First-principles data

formula & space group & case & method & result \\
\hline
BaAuP & No. 187 & uniaxial ε_[0001] = +1.5%, ε$_{⊥}$ = 0 & HLE17 & density of states within about 0.2 eV of the Fermi level 0.033 states/eV per atom \\
K$_{2}$AgAuS$_{2}$ & No. 12 & - & DFT-r2SCAN & formation energy -0.85 eV per atom \\